* H-terminated diamond(110) covered by Na: DFT-r2SCAN interfacial energy γ -0.62 J/m^2
* Zr6FeAl2 on SiGe(001): DFT-r2SCAN interfacial energy γ -0.77 J/m^2
* WB2 on AlGaN2(0001): DFT-r2SCAN interfacial energy γ 1.23 J/m^2
* ZrN on ZnO(000-1): DFT-r2SCAN interfacial energy γ -1.97 J/m^2